Computed values

At the r²SCAN+rVV10 with HSE06 band edges level, Ni (001)/quartz-structured SiO2 (0001) shows an electron Schottky barrier of 2.50 eV. In experiments on Ni on SiO2 (amorphous), the Schottky barrier for electrons is 3.6 eV (film, relative to Al barrier set at 3.2 eV, MOS flat-band voltage).
According to r²SCAN+rVV10 with HSE06 band edges, Fm-3m LuS(100) on Fm-3m SrO(100), fit 2 (remark: this method failed a lab check: a barrier's change between two metals on one substrate) has an electron Schottky barrier of 0.895 eV and a hole Schottky barrier of 3.88 eV.
According to r²SCAN+rVV10 with HSE06 band edges, a film of Fm-3m Pt (111) on Pnma YAlO3 (110), lattice match 3 (remark: this method failed a lab check: a barrier's change between two metals on one substrate) has an electron Schottky barrier of 4.12 eV and a hole Schottky barrier of 3.23 eV.
At the r²SCAN+rVV10 with HSE06 band edges level, a Cu (100) contact to 1L α-In2Se3 (octahedral In down) (remark: the sheet didn't stay whole; this method failed a lab check: a barrier's change between two contacts, against spectra) shows an electron Schottky barrier of -0.456 eV and a hole Schottky barrier of 1.99 eV.
At the r²SCAN+rVV10 with HSE06 band edges level, I41md NbP(001) on F-43m GaP(100) (remark: this method failed a lab check: a barrier's change between two metals on one substrate) shows an electron Schottky barrier of 1.64 eV and a hole Schottky barrier of 0.573 eV.
According to r²SCAN+rVV10 with HSE06 band edges, a film of P-6m2 WN (10-10) on F-43m BeSe (110) (remark: this method failed a lab check: a barrier's change between two metals on one substrate) has an electron Schottky barrier of 2.01 eV and a hole Schottky barrier of 1.32 eV.
At the r²SCAN+rVV10 with HSE06 band edges level, a film of Pm-3m ScAl3 (110) on P4_2/mnm GeO2 (110), lattice match 2 (remark: this method failed a lab check: a barrier's change between two metals on one substrate) shows an electron Schottky barrier of 0.268 eV and a hole Schottky barrier of 3.48 eV.
According to r²SCAN with HSE06 band edges, NiSi2/In2AsP (110) (remark: this method failed a lab check: a barrier's change between two contacts on one III–V crystal; this method failed a lab check: a barrier's change between two nitrides or other such compounds on Si or Ge) has an electron Schottky barrier of -0.0975 eV and a hole Schottky barrier of 0.848 eV.